Relaxed structures from a DFT study of a kink in the step along [-111] on the (211) surface of Mo (Im-3m); unreconstructed

They can include metastable forms, forms that only their symmetry keeps from distorting, and reference structures, such as a clean host or a free molecule. Many lattices were held, and may come from another functional.

A slab (24 Mo atoms), relaxed in PBEsol:
24
Lattice="2.7089 0 0 0.903 11.1326 0 0 0 23.7" pbc="T T F"
Mo 1.821 5.118 6.217
Mo 1.835 9.498 6.695
Mo 0.937 2.791 7.122
Mo 0.935 7.182 7.517
Mo 2.696 0.447 8.008
Mo 2.683 4.829 8.551
Mo 2.666 9.237 9.039
Mo 1.778 2.484 9.553
Mo 1.781 6.896 10.066
Mo 0.876 0.143 10.565
Mo 0.892 4.535 11.097
Mo 0.905 8.941 11.605
Mo 2.707 2.191 12.095
Mo 2.72 6.598 12.603
Mo 2.736 10.989 13.135
Mo 1.831 4.237 13.634
Mo 1.834 8.648 14.147
Mo 0.946 1.895 14.661
Mo 0.929 6.304 15.149
Mo 0.915 10.685 15.692
Mo 2.676 3.951 16.183
Mo 2.675 8.342 16.578
Mo 1.777 1.634 17.005
Mo 1.791 6.015 17.483

A slab (70 Mo atoms), relaxed in PBEsol:
70
Lattice="9.2527 0 0 -3.1724 9.3691 0 0 0 24.2" pbc="T T F"
Mo 1.386 2.62 6.245
Mo -0.896 3.836 6.394
Mo 5.953 5.125 6.537
Mo 3.605 6.378 6.714
Mo 1.212 7.677 6.885
Mo -1.176 8.953 7.036
Mo 8.895 0.906 7.164
Mo 6.52 2.177 7.326
Mo 4.152 3.468 7.462
Mo 1.733 4.741 7.571
Mo -0.637 6.037 7.744
Mo 6.231 7.335 7.917
Mo 3.843 8.617 8.098
Mo 4.616 0.531 8.27
Mo 2.243 1.815 8.449
Mo -0.174 3.098 8.681
Mo 6.708 4.385 8.824
Mo 4.324 5.668 8.99
Mo 1.949 6.964 9.165
Mo -0.43 8.244 9.351
Mo 0.371 0.16 9.535
Mo 7.236 1.427 9.71
Mo 4.865 2.709 9.882
Mo 2.484 4 10.07
Mo 0.111 5.284 10.245
Mo 6.986 6.57 10.407
Mo 4.612 7.846 10.586
Mo 2.223 9.12 10.768
Mo 3.024 1.034 10.958
Mo 0.651 2.311 11.146
Mo 7.524 3.594 11.321
Mo 5.146 4.873 11.483
Mo 2.771 6.159 11.659
Mo 0.397 7.443 11.836
Mo -1.979 8.726 12.017
Mo 8.06 0.643 12.183
Mo 5.683 1.926 12.364
Mo 3.309 3.21 12.541
Mo 0.935 4.496 12.717
Mo -1.444 5.775 12.879
Mo 5.43 7.058 13.054
Mo 3.056 8.335 13.242
Mo 3.857 0.249 13.432
Mo 1.468 1.523 13.614
Mo -0.906 2.799 13.793
Mo 5.97 4.085 13.955
Mo 3.597 5.369 14.13
Mo 1.216 6.66 14.318
Mo -1.156 7.942 14.49
Mo 5.709 9.209 14.665
Mo 6.51 1.125 14.849
Mo 4.132 2.405 15.035
Mo 1.756 3.702 15.21
Mo -0.628 4.984 15.376
Mo 6.254 6.271 15.519
Mo 3.838 7.554 15.751
Mo 1.465 8.838 15.93
Mo 2.237 0.752 16.102
Mo -0.15 2.034 16.283
Mo 6.717 3.333 16.456
Mo 4.348 4.628 16.629
Mo 1.929 5.901 16.738
Mo -0.439 7.192 16.874
Mo -2.815 8.463 17.036
Mo 7.256 0.416 17.164
Mo 4.868 1.692 17.315
Mo 2.475 2.991 17.486
Mo 0.128 4.244 17.663
Mo 6.976 5.533 17.806
Mo 4.694 6.749 17.955

A slab (77 Mo atoms), relaxed in PBEsol:
77
Lattice="9.2527 0 0 -4.4942 10.2251 0 0 0 24.3" pbc="T T F"
Mo 7.464 2.347 6.253
Mo 0.51 3.556 6.381
Mo 2.948 4.868 6.545
Mo 5.3 6.14 6.681
Mo -1.56 7.426 6.827
Mo 0.829 8.708 6.964
Mo 3.199 10.044 7.1
Mo 0.828 1.075 7.238
Mo 3.183 2.374 7.383
Mo 5.6 3.624 7.494
Mo -1.295 4.957 7.606
Mo 1.075 6.228 7.753
Mo 3.452 7.503 7.919
Mo -3.437 8.78 8.073
Mo -1.058 10.068 8.227
Mo 5.777 1.103 8.382
Mo 8.181 2.396 8.601
Mo 1.296 3.672 8.755
Mo 3.667 4.974 8.913
Mo 6.046 6.25 9.063
Mo -0.819 7.54 9.218
Mo 1.56 8.812 9.367
Mo 3.943 10.105 9.544
Mo 1.572 1.162 9.712
Mo 3.953 2.45 9.864
Mo 6.328 3.741 10.041
Mo -0.549 5.03 10.203
Mo 1.833 6.306 10.362
Mo 4.215 7.59 10.526
Mo -2.659 8.877 10.672
Mo -0.286 10.157 10.838
Mo 6.592 1.215 11.003
Mo -0.272 2.504 11.198
Mo 2.105 3.791 11.355
Mo 4.484 5.079 11.513
Mo -2.384 6.374 11.671
Mo -0.008 7.668 11.836
Mo 2.367 8.951 11.989
Mo 0 0 12.15
Mo 2.392 1.274 12.311
Mo 4.766 2.557 12.464
Mo 7.142 3.851 12.629
Mo 0.275 5.147 12.787
Mo 2.654 6.434 12.945
Mo 5.031 7.722 13.102
Mo -1.834 9.01 13.297
Mo 5.044 0.069 13.462
Mo 7.418 1.348 13.628
Mo 0.544 2.635 13.774
Mo 2.926 3.919 13.938
Mo 5.307 5.195 14.097
Mo -1.569 6.484 14.259
Mo 0.806 7.775 14.436
Mo 3.187 9.063 14.588
Mo 0.816 0.12 14.756
Mo 3.198 1.413 14.933
Mo 5.578 2.685 15.082
Mo -1.287 3.975 15.237
Mo 1.091 5.251 15.387
Mo 3.462 6.553 15.545
Mo -3.423 7.829 15.699
Mo -1.019 9.122 15.918
Mo 5.817 0.157 16.073
Mo 8.195 1.445 16.227
Mo 1.306 2.722 16.381
Mo 3.683 3.997 16.547
Mo 6.054 5.268 16.694
Mo -0.841 6.601 16.806
Mo 1.575 7.851 16.917
Mo 3.931 9.15 17.062
Mo 1.56 0.181 17.2
Mo 3.929 1.517 17.336
Mo 6.319 2.799 17.473
Mo -0.542 4.085 17.619
Mo 1.81 5.358 17.755
Mo 4.248 6.67 17.919
Mo -2.706 7.879 18.047

A slab (19 Mo atoms), relaxed in PBEsol:
19
Lattice="2.7089 0 0 0.903 11.1326 0 0 0 21.1" pbc="T T F"
Mo 0.951 4.964 6.202
Mo 0.962 9.354 6.669
Mo 2.76 2.615 7.099
Mo 2.753 7.034 7.485
Mo 1.787 0.295 7.982
Mo 1.776 4.679 8.517
Mo 1.777 9.091 9.007
Mo 0.878 2.336 9.511
Mo 0.885 6.75 10.012
Mo 0 0 10.55
Mo 2.727 4.383 11.088
Mo 2.734 8.797 11.589
Mo 1.835 2.042 12.093
Mo 1.836 6.453 12.583
Mo 1.825 10.838 13.118
Mo 0.859 4.098 13.615
Mo 0.852 8.518 14.001
Mo 2.65 1.779 14.431
Mo 2.66 6.169 14.898

A slab (53 Mo atoms), relaxed in PBEsol:
53
Lattice="9.2527 0 0 -3.1724 9.3691 0 0 0 21.2" pbc="T T F"
Mo 2.876 4.143 6.255
Mo 0.567 5.367 6.407
Mo -1.819 6.645 6.541
Mo 5.079 7.903 6.721
Mo 2.675 9.198 6.892
Mo 3.454 1.109 7.039
Mo 1.103 2.421 7.172
Mo 7.98 3.696 7.325
Mo 5.607 4.994 7.456
Mo 3.199 6.271 7.578
Mo 0.814 7.566 7.765
Mo -1.574 8.869 7.931
Mo 8.461 0.782 8.1
Mo 6.068 2.064 8.268
Mo 3.694 3.347 8.447
Mo 1.283 4.628 8.677
Mo -1.09 5.917 8.83
Mo 5.788 7.205 8.994
Mo 3.409 8.499 9.16
Mo 4.203 0.41 9.351
Mo 1.826 1.696 9.53
Mo -0.554 2.968 9.703
Mo 6.327 4.243 9.862
Mo 3.945 5.537 10.049
Mo 1.575 6.817 10.24
Mo -0.791 8.102 10.422
Mo 0 0 10.6
Mo 6.872 1.267 10.778
Mo 4.505 2.552 10.96
Mo 2.136 3.832 11.151
Mo -0.247 5.126 11.338
Mo 6.635 6.402 11.497
Mo 4.254 7.674 11.67
Mo 1.878 8.959 11.849
Mo 2.672 0.87 12.04
Mo 0.292 2.164 12.206
Mo 7.17 3.452 12.37
Mo 4.797 4.741 12.523
Mo 2.386 6.022 12.753
Mo 0.012 7.305 12.932
Mo -2.381 8.587 13.1
Mo 7.654 0.5 13.269
Mo 5.267 1.803 13.435
Mo 2.881 3.098 13.622
Mo 0.473 4.375 13.744
Mo -1.899 5.674 13.875
Mo 4.977 6.948 14.028
Mo 2.627 8.26 14.161
Mo 3.405 0.171 14.308
Mo 1.002 1.466 14.479
Mo 7.899 2.724 14.659
Mo 5.514 4.002 14.793
Mo 3.205 5.226 14.945

A slab (58 Mo atoms), relaxed in PBEsol:
58
Lattice="9.2527 0 0 -4.4942 10.2251 0 0 0 21.2" pbc="T T F"
Mo 6.828 4.328 6.255
Mo -0.1 5.561 6.385
Mo 2.299 6.86 6.536
Mo 4.659 8.134 6.671
Mo -2.199 9.416 6.821
Mo 4.688 0.463 6.961
Mo 7.05 1.787 7.092
Mo 0.185 3.039 7.236
Mo 2.538 4.347 7.38
Mo 4.949 5.607 7.475
Mo -1.949 6.938 7.595
Mo 0.412 8.203 7.748
Mo 2.787 9.478 7.91
Mo 0.389 0.526 8.058
Mo 2.763 1.81 8.204
Mo 5.102 3.076 8.334
Mo -1.729 4.378 8.578
Mo 0.638 5.66 8.747
Mo 3.014 6.964 8.896
Mo 5.39 8.233 9.044
Mo -1.474 9.522 9.21
Mo 5.395 0.568 9.351
Mo 7.776 1.864 9.519
Mo 0.916 3.139 9.682
Mo 3.295 4.438 9.832
Mo 5.669 5.724 10.002
Mo -1.201 7.024 10.196
Mo 1.185 8.293 10.367
Mo 3.57 9.582 10.53
Mo 1.189 0.643 10.67
Mo 3.573 1.932 10.833
Mo 5.959 3.202 11.004
Mo -0.91 4.501 11.198
Mo 1.464 5.788 11.368
Mo 3.843 7.086 11.518
Mo -3.018 8.361 11.681
Mo -0.637 9.657 11.849
Mo 6.233 0.703 11.99
Mo -0.631 1.992 12.156
Mo 1.745 3.261 12.304
Mo 4.12 4.565 12.453
Mo 6.487 5.848 12.622
Mo -0.343 7.15 12.866
Mo 1.996 8.415 12.996
Mo 4.37 9.699 13.142
Mo 1.971 0.747 13.29
Mo 4.347 2.022 13.452
Mo 6.707 3.288 13.605
Mo -0.19 4.618 13.725
Mo 2.221 5.878 13.82
Mo 4.574 7.186 13.964
Mo -2.291 8.438 14.108
Mo 0.07 9.762 14.239
Mo 6.957 0.81 14.379
Mo 0.1 2.091 14.529
Mo 2.46 3.365 14.664
Mo 4.859 4.664 14.815
Mo -2.07 5.897 14.945
